Calculated properties

crystal; space group; system; method; remark; result
GeH2(SiH3)-SiH3 cluster model of SiGe at the intermediate of its aqueous Ge-Si bond cleavage by HF with H3O⁺; -; "3 further explicit waters, etchant at 1 mol/L, its parts already together, dissociative path; at this point: with the bond broken and nothing in its place"; ωB97M-V/SMD//B3LYP-D4; -; "Ge-Si Wiberg bond order (bond to the leaving group) 0.18; intrinsic atomic orbital charge on the central Ge 0.51 e; intrinsic atomic orbital charge on the leaving Si 0.78 e"
GaN(0001), with OH on three in four of the top Ga atoms and H2O on the rest; -; "reaction O-H* + Si2Cl6 → O-Si(SiCl3)Cl2* + HCl (first ligand exchange; SiCl3 = trichlorosilyl), 1.05 nm² cell"; HSE06-D3(BJ)//r2SCAN+rVV10; "not checked against measurements; the polar slab has an unscreened field"; reaction energy (from the separated reactants to the separated products) -0.77 eV
(111) surface of germanium with one H atop every top-layer Ge atom; -; etch step I(g) → I (on its neighbour Ge), with the surface's Ge-Ge (the named bond) parted, which frees GeI3 (the first reaction of I• near the Ge-Ge back bond of (*Ge)GeI3), 1.25 nm² cell; r2SCAN+rVV10; -; zero-point correction to the activation barrier (from the adsorbed state) -0.01 eV
clean (-111) surface of HfO2 in the monoclinic phase; -; band of the antisymmetric C-H stretch of CH3 bonded to Si (3 modes per cell) at the reacting site after the step SiMe2(NMe2)2 → SiMe2(NMe2)* + NMe2*, 1.3 nm² cell; r2SCAN+rVV10; "such values missed their lab check in r2SCAN+rVV10; the product may have lower forms"; "harmonic wavenumber of the band's lowest mode 3092 cm-1; harmonic wavenumber of the band's highest mode 3103 cm-1"
amorphous In-Zn oxide (In:Zn = 1:1); -; "O atom (bonded to 1 In and 2 Zn; to 2 In and 2 Zn without the defect; 2.34 Å from the defect) at interstitial H (charge +1; as a hydroxyl; nearest metals In at 2.6 Å, In at 2.6 Å, In at 2.8 Å, Zn at 2.9 Å and Zn at 3.1 Å)"; HSE06 on r2SCAN geometries; "such values missed their lab check; a learned potential made the glass"; quadrupole coupling C_Q of ¹⁷O 4.00 MHz
amorphous Hf2Si2O5N2 with one added Rh atom; -; charge +1, Fermi level at mid-gap, mean over cells' lowest sites; PBEsol on r2SCAN geometries; "not checked against measurements; a learned potential made the glass"; "solution energy (against bulk Rh) 2.07 eV; solution energy (against a free Rh atom) -4.60 eV"
clean Rh(111) surface; -; band of the rock of CH3 bonded to three Rh (2 modes per cell) at the reacting site after the step InMe3 → InMe2* + Me*, 1.0 nm² cell; r2SCAN+rVV10; "not checked against measurements; the product may have lower forms"; infrared intensity (per cell, field normal to the surface) 0.1 km/mol
bixbyite indium oxide; -; arsenic-on-oxygen substitution (As_O), charge +1, As relaxed off the site; HSE06 (partly with r2SCAN force constants) + T-matrix; "not checked against measurements; the defect's scattering is probably a little low; a charged defect's resonance can depend on the cell's size"; lowest resonant phonon-scattering frequency (sharp or broad, from the scattering phase shifts) 2.2 THz
Ru(0001) surface with a monolayer of hydrogen adsorbed at fcc hollow sites; -; Si atom (bonded to H and N, and to 3 Ru of the surface) of intact adsorbed SiH3(NMe2), coverage 0.99 per nm²; r2SCAN ΔSCF on r2SCAN+rVV10 geometries; not checked against measurements; "core-level Si 2p3/2 binding-energy shift (relative to Si bonded to 3 H and N in gaseous SiH3(NMe2), after adding the adsorbate-free surface's work function) -1.24 eV; initial-state part of the Si 2p3/2 shift (relative to Si bonded to 3 H and N in gaseous SiH3(NMe2), after adding the adsorbate-free surface's work function) 1.83 eV; final-state (screening) part of the Si 2p3/2 shift (relative to Si bonded to 3 H and N in gaseous SiH3(NMe2), after adding the adsorbate-free surface's work function) -3.07 eV"
vitreous Zn2SiO4; -; reaction Si-O + NH3 → Si-NH2 + H-O of one molecule with one Si-O bond, at one 1.64 Å bond picked as typical, with the attacked Si bonded to 4 O, and the leaving O to 1 Si and 2 Zn at angles of 121° and 125° to the bond, in the product; r2SCAN+rVV10; "a learned potential made the glass; other bonds change too"; "Bader charge of the attacked Si 3.19 e; Bader charge of the leaving O -1.31 e; Bader charge of the molecule's N -1.64 e; Bader charge of the transferred H 0.63 e"
nickel monoaluminide; #221; in shear on (110) along [1-10], other stresses relaxed; r2SCAN; -; "strain energy (at 42% shear strain) 202.5 meV/atom; strain energy (at 45.5% shear strain) 246.8 meV/atom"
amorphous In-Zn-O with In:Zn = 5:1; -; "O atom (bonded to 4 In; to 3 In without the defect; 2.90 Å from the defect) at an O vacancy holding one H (charge -1; as H on metal; the missing O was bonded to 4 In; nearest metals In at 1.9 Å, In at 2.0 Å, In at 2.3 Å, In at 2.9 Å and Zn at 3.7 Å)"; LAK on r2SCAN geometries; "such values missed their lab check; a learned potential made the glass; it may ionize in a larger cell; metals trap two of the electrons, and in HSE06 such forms are almost never as stable as charge +1"; quadrupole coupling C_Q of ¹⁷O 3.34 MHz
amorphous In-Ga-Zn-O (In:Ga:Zn = 5:1:6); -; "O atom (bonded to 2 In, 1 Ga and 1 Zn; to 2 In and 2 Zn without the defect; 3.14 Å from the defect) at an O vacancy holding two H (charge +2; as one H on metal and a hydroxyl; the missing O was bonded to 2 In and 1 Ga; nearest metals Ga at 1.8 Å, In at 2.3 Å, In at 2.4 Å, Zn at 3.4 Å and Zn at 3.7 Å)"; r2SCAN; "such values missed their lab check; a learned potential made the glass"; "quadrupole coupling C_Q of ¹⁷O -3.09 MHz; field-gradient asymmetry η 0.74"
grain-boundary diffusion of Cl in the Σ9 (114)[1-10] symmetric tilt boundary of bcc Mo; -; -; PBEsol; the same calculation in r2SCAN missed its lab check; "migration barrier of the pair of substitutional Cl and a vacancy on Mo sites (along [1-10]) 1.28 eV; migration barrier of the pair of substitutional Cl and a vacancy on Mo sites (along [22-1]) 1.52 eV; migration barrier of the Cl interstitial or interstitialcy (along [1-10]) 1.23 eV; migration barrier of the Cl interstitial or interstitialcy (along [22-1]) 3.24 eV"
missing N atom near the interface of an Al2SiO5 film on GaN(0001); -; 0.8 Å into the GaN from interface 2, the N face, (000-1), of GaN against Al2SiO5, at a site bonded to 3 Ga + 1 Si, Fermi level at the VBM of GaN, against N2 molecules; HSE06; "one site in one model; not converged with the cell's size; not checked against measurements"; formation energy (charge -3) 15.27 eV
monoclinic zirconia; #14; tungsten-on-zirconium substitution (W_Zr), charge -1, spin 3/2, about C1 symmetry, nucleus: O with 3 Zr at 2.14 to 2.25 Å and 1 W at 2.15 Å, 2.15 Å from the atom with the most spin; PBEsol on HSE06 geometries; -; "isotropic ¹⁷O hyperfine coupling a 1.41 MHz; axial ¹⁷O hyperfine coupling b (A∥ = a + 2b) 1.23 MHz; quadrupole coupling eQVzz/h of ¹⁷O -1.82 MHz; net spin on the atom (in its Voronoi cell) 0.080 electrons"
a shorted capacitor of wurtzite Ga0.67Sc0.33N (0001) between Ru-ended RuAl(001) electrodes; -; 8 cation planes thick, ordered alloy with zigzag chains of the rarer cation, CsCl-type RuAl strained to fit the film, single domain; PBEsol on r2SCAN+rVV10 geometries; "the same calculation in HSE06 missed its lab check; an interface reacted"; "electron barrier (interface that the polarization points away from) 1.47 eV; electron barrier (interface that the polarization points toward) 0.95 eV; hole barrier (interface that the polarization points away from) 1.56 eV; hole barrier (interface that the polarization points toward) 2.08 eV"
tungsten carbide; #187; argon interstitial migration, at rest Ar takes a site of C and pushes that atom out, at the highest saddle for diffusion in three dimensions, Ar next to 5 W and 4 C, host C displaced off the lattice sites; r2SCAN; -; "Bader charge of Ar -0.36 e; Bader volume of Ar 10.5 Å³"
FeSi-type RuSi; P213; interstitial Ag, with the pure elements as reservoirs; HSE06; "an unsure finite-size correction; a lower state may be missing; the guest may have taken a host atom's site; not checked against measurements"; formation energy with Fermi level at valence band top (charge +1) 6.85 eV
missing N atom near the interface of a Si3N4 film on GaN(1-100); -; 2.5 Å into the amorphous Si3N4 from interface 2, at a site bonded to 3 Si; HSE06; one site in one model; "net spin moment (charge state +3) 0.00 μB; shortest distance across the vacancy, Si-Si (charge state +3) 2.89 Å"
bare rutile SnO2(110); -; ordered monolayer of the carboxylic acid C12H25NO2 (R-COOH → RCOO* + H*, R = 11-aminoundecyl, H* on a surface anion), 3.11 molecules per nm², 2 per cell; r2SCAN+rVV10 on rev-vdW-DF2 geometries; "this kind of calculation missed its lab check; sensitive to the slab's thickness; such changes were mostly too negative"; change in work function on coating (the step in the vacuum level, with no band bending) -2.56 eV
N vacancy close to the SiO2/GaN interface for the two polar orientations of GaN; -; 0.7 Å into the GaN from interface 2, the N face, (000-1), of GaN against SiO2, at a site bonded to 3 Ga + 1 Si; HSE06; "one site in one model; one charge is only metastable; the defect moves or rebonds away from this site; this method missed its lab check"; "transition level above valence band of GaN (+1/0) 4.38 eV; transition level below conduction band of GaN (+1/0) -1.16 eV; transition level above valence band of amorphous SiO2 (+1/0) 5.43 eV; transition level below conduction band of amorphous SiO2 (+1/0) 2.04 eV; transition level above valence band of GaN (+1/-1) 3.61 eV; transition level below conduction band of GaN (+1/-1) -0.40 eV"
Fe_W+O_Se complex, two substituents on neighbouring sites, in isolated free-standing monolayer 2H-WSe2; -; -; HSE06; such sites, shapes and spins missed their lab check; "net spin moment (charge -2) 4 μB; distance from the Fe atom to its nearest neighbour, O (charge -2) 2.10 Å; Bader charge of the Fe atom (charge -2) 1.17 e; distance from the O atom to its nearest neighbour, W (charge -2) 1.98 Å; Bader charge of the O atom (charge -2) -1.18 e"
O at an interstitial site in amorphous In-Ga-Zn oxide (In:Ga:Zn = 2:1:1 at. ratio); -; mean over sites; r2SCAN; "a learned potential made the glass; not checked against measurements; it may sooner change its charge at most sites; a lower hop is often missed"; "lowest single-hop barrier (charge -2, the spare oxide ion moves on) 0.92 eV; lowest single-hop barrier (charge 0, the O-O bond passes to another pair of O) 1.06 eV"
Si(100)-(2×1), with one OH and one H on each dimer, and every OH on the same side of the row; -; "Cl atom (bonded to Sn; Cl-Sn 2.34 Å) of intact adsorbed SnCl4, coverage 0.85 per nm²"; PBEsol ΔSCF on r2SCAN+rVV10 geometries; "its lab check passed, but had no case like this; the surface is metastable, as it has a lower form; at best metastable, as a reacted form is lower; less sure, as electrons probably drifted into a level that the hole pulls down"; core-level Cl 2p3/2 binding energy (from the vacuum level of the adsorbate-free surface, calibrated to one measured line) 203.36 eV
SiMe3(NMe2) adsorbed on bare amorphous Al2O3; -; coverage 0.90 per nm², reacted: split into SiC4H12N (on Al and O) and CH3 (on Al), 1 Si-C bond opened; RPBE-D3//r2SCAN+rVV10; "not checked against measurements; one small patch, and a learned potential made the glass; other products may be lower"; reactive adsorption energy from the gas (negative if exothermic) -2.29 eV
hexacoordinate site on the (100) face of ScF3; -; ligand transfer F* + HCl → Cl* + HF, which hands Cl to a top Sc atom (originally bonded to 6 F), 1.62 nm² cell; r2SCAN+rVV10; "this method missed its lab check on barriers; a barrierless path may exist; a higher saddle may lie on the way; a lower path may exist; a more strongly bound state lies off this path"; overall barrier (largest rise from any state to a later one, desorption included) 1.28 eV
c-boron nitride; -; chromium-on-boron substitution (Cr_B), net spin 4 μB at charge -1 and 5 μB at charge -2; HISS; such values missed their lab check; "vertical photoionization energy (electron release from charge -2) 0.76 eV; vertical emission energy if radiative (hole capture at charge -2) 5.89 eV"
trinickel silicide; #221; iridium diffusion via vacancies, on Ni's site, paired with a vacancy of Ni; PBEsol on r2SCAN geometries; the same calculation in r2SCAN missed its lab check; activation energy of diffusion at a fixed vacancy concentration 1.21 eV
Sc(Me-amd)Cp2 adsorbed on Al/Sc-terminated Al3Sc(111) precovered with 15.3 Al per nm²; -; 2.03 nm² cell, Me-amd: N,N'-dimethylacetamidinate; rev-vdW-DF2; "the surface itself rearranges; the layer rearranges into a higher form than its reference, and a lower one may exist"; "shortest bond from adsorbate C to surface Al 2.23 Å; longest Sc-N bond length within the adsorbate 2.16 Å; longest C-N bond length within the adsorbate 1.45 Å; longest Sc-C bond length within the adsorbate 2.60 Å; longest C-C bond length within the adsorbate 1.50 Å"
the gas-phase ligand exchange WO(C2H5)F3 + Zn(C2H5)2 → WO(C2H5)2F2 + Zn(C2H5)F; -; -; r2SCAN-D4//ωB97X-D3(BJ); not checked against measurements; reaction enthalpy at 298 K 24.9 kJ/mol
OsAl; #221; bromine interstitial migration; RPBE on rescaled r2SCAN geometries; "not checked against measurements; the small cell strains the interstitial, raising its energy; the small cell strains the saddle, raising its energy"; "migration barrier for diffusion in three dimensions (without zero-point energy) 0.89 eV; migration barrier for diffusion in three dimensions (with zero-point energy from r2SCAN) 0.88 eV"